r²SCAN+U run on Mn2F7 in P-1, no. 2 finished: maximum local magnetic moment = 2.90 Bohr magnetons, volume magnetization μ0M = 0.71 T, energy of the lowest non-ferromagnetic order relative to the ferromagnetic state = 2 meV per magnetic atom
DFT-PBE run on SmAgGe in P63mc, no. 186 finished: ρ_calc = 8.21 g/cc, DOS at the Fermi level = 0.13 per eV per atom